Calculated properties

| Crystal | System | Functional | Remark | ¹⁷O QCC (C_Q) [MHz] | Asymmetry parameter η of the electric field gradient tensor |
|---|---|---|---|---|---|
| amorphous In2O3 | O atom (neighbours In at 2.15 Å (which has 6 O), In at 2.17 Å (4 O), In at 2.18 Å (6 O), In at 2.24 Å (5 O); 2.6 Å from the defect) at an O vacancy with one H 2.1 Å away (charge -1; as H on metal; the missing O was bonded to 3 In; the metals nearest to the vacant site are In at 1.6 Å, In at 1.8 Å, In at 2.1 Å, In at 3.6 Å and In at 3.8 Å) | r²SCAN | such values missed their lab check; a learned potential made the glass; it may ionize in a larger cell; metals trap two of the electrons, and in HSE06 such forms are almost never as stable as charge +1 | 2.11 | 0.70 |
| non-crystalline In-Ga oxide of metal composition In:Ga = 1:5 | O atom (bonded to 2 In and 1 Ga at 1.85 to 2.21 Å), defect-free, quenched sample 5 | r²SCAN | such values missed their lab check; a learned potential made the glass | 5.74 | 0.40 |
| non-crystalline In-Ga oxide of metal composition In:Ga = 2:1 | O atom (bonded to 1 In and 2 Ga at 1.88 to 2.14 Å), defect-free, quenched sample 7 | r²SCAN | such values missed their lab check; a learned potential made the glass | 5.68 | 0.62 |
| non-crystalline In-Zn oxide of metal composition In:Zn = 2:1 | O atom (bonded to 2 In and 2 Zn; 2.65 Å from the defect) at an O vacancy (charge 0; the missing O was bonded to 3 In and 1 Zn; nearest metals In at 1.2 Å, In at 2.2 Å, In at 2.4 Å, Zn at 2.6 Å and In at 3.6 Å) | r²SCAN | such values missed their lab check; a learned potential made the glass; it may ionize in a larger cell | 2.64 | 0.85 |